Computed values

According to PBEsol ΔSCF on HSE06 geometries, a Hf atom (bonded to 6 O at 2.01 to 2.16 Å; 4.0 Å from the defect's centre; 4.3 Å into the amorphous HfO2 from the interface) at interstitial O (charge -2; 5.8 Å into the amorphous HfO2 from the interface) in a stack of amorphous HfO2 on amorphous InGaZnO4 (remark: atoms' shifts narrowly missed their lab check; one small model of the interface; includes a wider rearrangement of the stack; atoms move off their sites; the frozen core made Hf's shifts 21% too large in test molecules) has a ΔBE(Hf 4f) vs. the interior mean of defect-free amorphous HfO2 of -0.34 eV, an initial-state contribution to the Hf 4f core-level shift relative to the mean line position inside defect-free amorphous HfO2 of -0.41 eV and a screening contribution to the Hf 4f binding-energy shift with respect to the average inside the a-HfO2 without the defect of 0.07 eV.
According to r²SCAN ΔSCF, a Hf atom (bonded to 6 O at 2.01 to 2.23 Å and 1 Pt at 3.43 Å; 2.2 Å from the defect's centre; 2.6 Å into the monoclinic HfO2(010) from the electrode's outer plane) at an O vacancy (4.1 Å into the monoclinic HfO2(010) from the electrode's outer plane) in a stack of monoclinic-phase HfO2(010) between two Pt(111) electrodes (remark: atoms' shifts narrowly missed their lab check; one small model of the interface; atoms move off their sites; the defect has rebonded away from its first site; the shift's zero is unsure by a few tenths of an eV; the frozen core made Hf's shifts 21% too large in test molecules) has a Hf 4f binding energy shift referenced to the average in defect-free monoclinic HfO2(010) at 3–5.5 Å from the metal of -0.22 eV.
According to PBEsol ΔSCF on r²SCAN geometries, a nearest-neighbor Hf_Al–Y_Al pair in α-Al2O3 in R-3c, No. 167 (charge +1, atom: Hf with 6 O at 1.99 to 2.09 Å, part of the defect) (remark: such values missed their lab check, which had only other elements; the frozen core may make Hf's shifts 10 to 20% too large) has a Hf 4f XPS chemical shift vs. Hf on the Al site (q = +1) of -0.19 eV.
According to PBEsol ΔSCF on HSE06 geometries, a Hf atom (bonded to 5 O at 2.00 to 2.11 Å; 2.1 Å from the defect's centre; 3.8 Å into the amorphous Hf0.5Zr0.5O2 from the SiO2/Hf0.5Zr0.5O2 interface nearest the channel's lower face) at an O vacancy (charge 0; 2.8 Å into the amorphous Hf0.5Zr0.5O2 from the SiO2/Hf0.5Zr0.5O2 interface nearest the channel's lower face) in a stack of Hf0.5Zr0.5O2/SiO2 gate stack on Si(001) (remark: atoms' shifts narrowly missed their lab check; one small model of the interface; a final state kept from drawing electrons into an empty level; the frozen core made Hf's shifts 21% too large in test molecules) has a ΔBE(Hf 4f) vs. the interior mean of defect-free amorphous Hf0.5Zr0.5O2 of -0.61 eV, an initial-state contribution to the Hf 4f core-level shift relative to the mean line position inside defect-free amorphous Hf0.5Zr0.5O2 of -0.40 eV and a screening contribution to the Hf 4f binding-energy shift with respect to the average inside the a-Hf0.5Zr0.5O2 without the defect of -0.21 eV.
At the r²SCAN ΔSCF on HSE06 geometries level, a Hf atom (bonded to 6 O at 2.02 to 2.23 Å; 3.3 Å from the defect's centre; 0.6 Å into the amorphous HfO2 from the interface) at an O vacancy with added N (charge +5; 1.6 Å into the amorphous In2O3 from the interface) in a stack of amorphous HfO2 on amorphous In2O3 (remark: atoms' shifts narrowly missed their lab check; one small model of the interface; includes a wider rearrangement of the stack; atoms move off their sites; the frozen core made Hf's shifts 21% too large in test molecules) shows a ΔBE(Hf 4f) vs. the interior mean of defect-free amorphous HfO2 of 0.52 eV.
At the HSE06 ΔSCF level, a Hf atom (bonded to 6 O at 2.06 to 2.33 Å and 1 Si at 2.86 Å; 2.0 Å from the defect's centre; 0.9 Å into the monoclinic HfO2 from the interface) at an O vacancy (charge -1; spin moment 1 μB; 0.6 Å into the amorphous SiO2 from the interface) in a stack of monoclinic HfO2(001) on amorphous SiO2 (remark: atoms' shifts narrowly missed their lab check; one small model of the interface; the mean of any spin-split line; the frozen core made Hf's shifts 21% too large in test molecules) shows a Hf 4f BE shift vs. the same atom without the defect of -1.74 eV.
At the r²SCAN ΔSCF level, a Hf atom (bonded to 1 H at 1.99 Å, 5 O at 2.07 to 2.31 Å and 1 N at 2.34 Å; bonded to the added H; 2.4 Å into the amorphous HfO2 from the electrode's outer plane) at interstitial H (1.6 Å into the amorphous HfO2 from the electrode's outer plane) in a stack of TiN(001)/a-HfO2/TiN(001) MIM structure (remark: atoms' shifts narrowly missed their lab check; one small model of the interface; the stack has a lower, rebuilt form; includes a wider rearrangement of the stack; atoms move off their sites; without the defect, a final state screened by an electron from the metal, up to 1 eV under the poorly screened one; a final state screened by an electron from the metal, up to 1 eV under the poorly screened one; the frozen core made Hf's shifts 21% too large in test molecules) shows a Hf 4f BE shift vs. the same atom without the defect of 0.44 eV.
At the r²SCAN ΔSCF level, a Hf atom (bonded to 6 O at 2.01 to 2.23 Å; 2.1 Å from the defect's centre; 3.1 Å into the orthorhombic Hf0.5Zr0.5O2 from the electrode's outer plane that the polarization points away from) at an O vacancy (1.4 Å outside the electrode's outer plane that the polarization points away from) in a stack of orthorhombic Hf0.5Zr0.5O2 capacitor with W(001) electrodes and 6.0 excess oxygen atoms per nm² (remark: atoms' shifts narrowly missed their lab check; one small model of the interface; the stack has a lower, rebuilt form; atoms move off their sites; the defect has rebonded away from its first site; the shift's zero is unsure by a few tenths of an eV; the frozen core made Hf's shifts 21% too large in test molecules) shows a Hf 4f binding-energy shift relative to the defect-free orthorhombic Hf0.5Zr0.5O2 mean line, 3–5.5 Å from the metal interface of -0.32 eV.
According to PBEsol ΔSCF on HSE06+D3(BJ) geometries, a Hf atom (bonded to 5 O at 1.95 to 2.24 Å and 1 F at 2.18 Å; bonded to the added F; 2.3 Å into the amorphous HfO2 from the interface) at an O vacancy with added F (charge +1; 1.0 Å into the amorphous HfO2 from the interface) in a stack of amorphous HfO2 on monolayer MoS2 (remark: atoms' shifts narrowly missed their lab check; one small model of the interface; the frozen core made Hf's shifts 21% too large in test molecules) has a ΔBE(Hf 4f) vs. the interior mean of defect-free amorphous HfO2 of -0.18 eV, an initial-state contribution to the Hf 4f core-level shift relative to the mean line position inside defect-free amorphous HfO2 of -0.24 eV and a screening contribution to the Hf 4f binding-energy shift with respect to the average inside the a-HfO2 without the defect of 0.06 eV.
According to HSE06 ΔSCF, a Hf atom (bonded to 7 O at 2.03 to 2.30 Å; bonded to the added O; 3.2 Å into the amorphous HfO2 from the interface) at interstitial O (charge -2; 2.7 Å into the amorphous HfO2 from the interface) in a stack of amorphous HfO2 film on amorphous In3GaZn2O8 (remark: atoms' shifts narrowly missed their lab check; one small model of the interface; includes a wider rearrangement of the stack; atoms move off their sites; the frozen core made Hf's shifts 21% too large in test molecules) has a Hf 4f BE shift vs. the same atom without the defect of -0.70 eV.
At the PBEsol ΔSCF on HSE06 geometries level, a Hf atom (bonded to 5 O at 2.03 to 2.46 Å and 1 N at 2.08 Å; bonded to the added N; 0.3 Å into the amorphous HfO2 from the interface) at an O vacancy with added N (charge -1; 0.9 Å into the amorphous InGaZn4O7 from the interface) in a stack of amorphous HfO2 film on amorphous InGaZn4O7 (remark: atoms' shifts narrowly missed their lab check; one small model of the interface; the frozen core made Hf's shifts 21% too large in test molecules) shows a ΔBE(Hf 4f) vs. the interior mean of defect-free amorphous HfO2 of -0.40 eV, an initial-state contribution to the Hf 4f core-level shift relative to the mean line position inside defect-free amorphous HfO2 of -0.29 eV and a screening contribution to the Hf 4f binding-energy shift with respect to the average inside the a-HfO2 without the defect of -0.11 eV.
According to r²SCAN ΔSCF, C on O's site next to S on O's site in monoclinic HfO2 in P21/c (charge +2, on the O site with 3 Hf at 2.04 to 2.14 Å, atom: Hf with 5 O at 2.06 to 2.36 Å, 1 C at 2.16 Å and 1 S at 2.41 Å, 2.2 Å from the defect) (remark: such values missed their lab check, which had only other elements; the frozen core may make Hf's shifts 10 to 20% too large) has a Hf 4f core-electron binding energy shift (ΔCEBE) relative to the pristine lattice of -0.45 eV, an initial-state term of ΔE_B(Hf 4f) (defective minus perfect crystal) of -0.18 eV and a ΔE_B(Hf 4f) due to final-state effects (vs. the pristine host) of -0.27 eV.
According to PBEsol ΔSCF on r²SCAN geometries, a nearest-neighbor Hf_Zr–Ti_Zr pair in baddeleyite (ZrO2) (charge 0, atom: Hf with 7 O at 2.06 to 2.24 Å, part of the defect) (remark: such values missed their lab check, which had only other elements; the frozen core may make Hf's shifts 10 to 20% too large) has a Hf 4f XPS chemical shift vs. Hf on the Zr site (q = 0) of -0.05 eV.
According to r²SCAN ΔSCF on HSE06 geometries, a Hf atom (bonded to 6 O at 1.96 to 2.81 Å and 1 H at 1.99 Å; bonded to the added H; 1.2 Å into the orthorhombic Hf0.5Zr0.5O2 from the interface) at an O vacancy with added 2 H (charge +2; 0.7 Å into the amorphous SiO2 from the interface) in a stack of Hf0.5Zr0.5O2 (orthorhombic, (100) orientation) on SiO2 (amorphous) (remark: atoms' shifts narrowly missed their lab check; one small model of the interface; the alloy is an ordered stand-in; includes a wider rearrangement of the stack; the frozen core made Hf's shifts 21% too large in test molecules) has a Hf 4f BE shift vs. the same atom without the defect of 0.24 eV.
According to r²SCAN ΔSCF on HSE06+D3(BJ) geometries, a Hf atom (bonded to 6 O at 2.01 to 2.18 Å; 2.2 Å from the defect's centre; 6.0 Å into the amorphous HfO2 from the interface) at an O vacancy (charge +2; 6.4 Å into the amorphous HfO2 from the interface) in a stack of a-HfO2 on monolayer WSe2 (remark: atoms' shifts narrowly missed their lab check; one small model of the interface; includes a wider rearrangement of the stack; an unsure alignment; atoms move off their sites; the defect has rebonded away from its first site; the frozen core made Hf's shifts 21% too large in test molecules) has a ΔBE(Hf 4f) vs. the interior mean of defect-free amorphous HfO2 of 0.18 eV.
According to HSE06 ΔSCF on r²SCAN geometries, a nearest-neighbor Hf_Ga–Li_Ga pair in beta-Ga2O3 (charge -1, on the Ga site with 6 O at 1.94 to 2.07 Å, atom: Hf with 6 O at 1.94 to 2.24 Å, part of the defect) (remark: such values missed their lab check, which had only other elements; the frozen core may make Hf's shifts 10 to 20% too large) has a Hf 4f XPS chemical shift vs. Hf on the Ga site (q = +1) of -1.12 eV.